DFT results

r2SCAN run on Ge3Si in P3m1, neutral Si-on-Ge antisite (site 3 of 9), 36-atom cell finished: average displacement of first-nearest-neighbor atoms away from the defect site = -0.041 Å, max. displacement of host atoms = 0.045 Å